| compound | symmetry | method | result |
|---|---|---|---|
| Ni3Pt4Al2 | #12 | r2SCAN | d_NN(Ni–Al) 2.52 Å; d_NN(Pt–Al) 2.59 Å; d_NN(Ni–Pt) 2.60 Å |
| Bi4MgTe7 | #164 | r²SCAN+rVV10 | first-order pressure coefficient of the electronic gap -116 meV/GPa; calculated change in band gap per unit volumetric strain 3.37 eV; calculated volume deformation potential of the minimum direct band gap 3.37 eV; B 29.0 GPa |
| C16H12FIO2S | #2 | r²SCAN+rVV10 | formation energy per atom -0.13 eV per atom |
| ZnMnCr2O6 | #146 | r²SCAN+U | valence band effective density of states N_v at 300 K 1.6e+21 cm^-3; spacing between the uppermost valence band and the next one of like spin 0.00 eV; ΔE to VB top of opposite spin 1.13 eV |
| RhSbF6 | #225 | r2SCAN | Bader partial charge averaged over Rh sites 1.68 e; Bader partial charge averaged over Sb sites 2.48 e; Bader partial charge averaged over F sites -0.69 e |
| V5Mn4Ir | #123 | r2SCAN | N(E_F) including spin-orbit coupling 0.59 per eV per atom; cohesive energy with SOC 4.52 eV per atom |
| Sc8P3NS4 | R-3m | r2SCAN | volume 17.4 Å³/atom |
| IrPt4Cu3 | #139 | r2SCAN | avg. Bader vol. (Ir) 15.2 Å3; avg. Bader vol. (Pt) 16.3 Å3; avg. Bader vol. (Cu) 10.1 Å3 |
| Mn3Cr2Nb(PO4)6 | P1 | r²SCAN+U | E above hull 109 meV/atom; theoretical density 3.54 g/cm^3 |
| Sr3Tl2Pb | #65 | r2SCAN | reflectance at a wavelength of 450 nm 53 %; reflectance at a wavelength of 550 nm 57 %; reflectance at a wavelength of 633 nm 72 %; reflectance at a wavelength of 650 nm 73 % |
| YVPd6 | #123 | r2SCAN | second-order elastic constant C11 222 GPa; second-order elastic constant C12 123 GPa; second-order elastic constant C13 121 GPa; second-order elastic constant C33 225 GPa; second-order elastic constant C44 82.7 GPa; second-order elastic constant C66 86.9 GPa |
| Y2CoRuGa | Imm2 | r2SCAN | d_NN(Co–Ru) 2.44 Å; d_NN(Co–Ga) 2.51 Å; d_NN(Y–Co) 2.95 Å |
| Rb2TlInSe4 | #82 | r²SCAN+rVV10 | volume 33.5 Å³/atom |
| Nd3MnGaS7 | #173 | r2SCAN | modulus of rigidity 31.9 GPa; elastic modulus 81.6 GPa; Poisson's ratio 0.28; theoretical density 4.86 g/cm^3; B 60.5 GPa; elastic anisotropy (universal index) 0.71 |
| Ca2TiNbO6 | #11 | HSE06 | calculated smallest direct band-gap energy E_g,dir 1.21 eV |
| HgZn3O4 | #31 | r2SCAN | DOS effective mass m_d* of the conduction band 0.059 m_e; conduction-band effective DOS at 300 K 3.6e+17 cm^-3; gap to the next-higher conduction band 2.89 eV; hole effective mass m_h* 1.6 m_e; hole DOS mass m_dh 2.0 m_e; valence band effective density of states N_v at 300 K 7.2e+19 cm^-3 |
| SrCu3As2 | #12 | r2SCAN | volume-normalised absorption cross-section of a small spherical particle in water over 400–700 nm 14 μm²/μm³; volume-normalised absorption cross-section of a small spherical particle in water over 700–1350 nm 8.2 μm²/μm³ |
| Rb2NaLi2ReO6 | C2/m | r2SCAN | Na NQCC (absolute value) 4.56 MHz; maximum sodium nuclear quadrupole resonance (NQR) frequency 2.47 MHz; principal EFG component V_zz at the Li site -0.25 ×10²¹ V/m²; electric field gradient asymmetry η at the lithium nucleus 0.98; Li NQCC (absolute value) 0.239 MHz; maximum lithium nuclear quadrupole resonance (NQR) frequency 0.137 MHz |
| ScZrAu2 | #123 | r2SCAN | volume 19.6 Å³/atom |
| Ca2MgMnSe4 | #10 | r2SCAN | per-atom electron population of the occupied Mn(3d) states 5.3; centre of gravity of the occupied Mn 3d states with respect to the top of the valence band -2.77 eV; per-atom electron population of the occupied Se(4p) states 5.3; centre of gravity of the occupied Se 4p states with respect to the top of the valence band -2.24 eV |
| Sc5Mn2Al4 | #55 | r2SCAN | volume 18.9 Å³/atom |
| TiH2Se2 | #12 | r²SCAN+rVV10 | Bader partial charge averaged over Ti sites 1.71 e; Bader partial charge averaged over H sites 0.00 e; Bader partial charge averaged over Se sites -0.85 e |
| KReF5 | C2/c | HSE06 | calculated energy gap 3.28 eV |
| Y4Ag3Au2 | #164 | r2SCAN | bandwidth of hyperbolic dispersion 0.00 eV; average imaginary part of the interband relative permittivity (800–2500 nm) 42 |